{"compound": "ZrPtSe2Te2", "space_group": "P3m1, trigonal", "method": "HSE06+D3(BJ)", "C33 [GPa]": 67.89, "C44 [GPa]": 37.07, "ν_VRH": 0.213}
{"compound": "intermetallic Ta2VCo3", "space_group": "R-3m, rhombohedral", "method": "DFT (PBEsol)", "C33 [GPa]": 450.5, "C44 [GPa]": 101.2, "max. Γ phonon freq. (computed cell) [1/cm]": 343.7, "ν_VRH": 0.289, "speed of sound (longitudinal, polycrystalline) [km s⁻¹]": 5.800, "isotropic aggregate V_S [km s⁻¹]": 3.158}
{"compound": "intermetallic Mo3W2Al", "space_group": "P4/mmm, tetragonal", "method": "DFT (PBEsol)", "C33 [GPa]": 321.5, "C44 [GPa]": 83.75, "orientationally averaged unscreened plasma frequency [eV]": 4.417, "ω_p (basal plane) [eV]": 4.943, "ω_p ∥ c [eV]": 3.110, "direction-averaged ρλ [10⁻¹⁶ Ω m²]": 9.644}
{"compound": "NbNiGe (niobium nickel germanide)", "space_group": "P6_3mc, hexagonal", "method": "DFT (PBEsol)", "C33 [GPa]": 256.0, "C44 [GPa]": 92.18, "orientationally averaged unscreened plasma frequency [eV]": 2.499, "ω_p (basal plane) [eV]": 1.451, "ω_p ∥ c [eV]": 3.811, "direction-averaged ρλ [10⁻¹⁶ Ω m²]": 21.55}
{"compound": "V4GaSiC2", "space_group": "P-6m2", "method": "HSE06 hybrid DFT", "C33 [GPa]": 340.0, "C44 [GPa]": 188.8, "ν_VRH": 0.249, "speed of sound (longitudinal, polycrystalline) [km s⁻¹]": 8.022, "isotropic aggregate V_S [km s⁻¹]": 4.636, "Θ_D (elastic) [K]": 683.3}
{"compound": "ZrTi2AgN (zirconium titanium silver nitride)", "space_group": "P4/mmm, tetragonal", "method": "HSE06 hybrid DFT", "C33 [GPa]": 362.0, "C44 [GPa]": 81.19, "ν_VRH": 0.263, "speed of sound (longitudinal, polycrystalline) [km s⁻¹]": 6.717, "isotropic aggregate V_S [km s⁻¹]": 3.807, "Θ_D (elastic) [K]": 508.7}
{"compound": "Cu2YGaS4 (copper yttrium gallium sulfide)", "space_group": "I-4, tetragonal", "method": "DFT (PBEsol)", "C33 [GPa]": 105.1, "C44 [GPa]": 12.09, "ν_VRH": 0.419, "speed of sound (longitudinal, polycrystalline) [km s⁻¹]": 4.757, "isotropic aggregate V_S [km s⁻¹]": 1.778, "Θ_D (elastic) [K]": 220.4}
{"compound": "NaClF6", "space_group": "R-3, rhombohedral", "method": "DFT-LDA", "remark": "doubtful: it relaxed to a cell whose proportions differ from the given one's by over 8%", "C33 [GPa]": 84.48, "C44 [GPa]": 18.01, "ν_VRH": 0.334, "speed of sound (longitudinal, polycrystalline) [km s⁻¹]": 4.261, "isotropic aggregate V_S [km s⁻¹]": 2.128, "Θ_D (elastic) [K]": 317.9}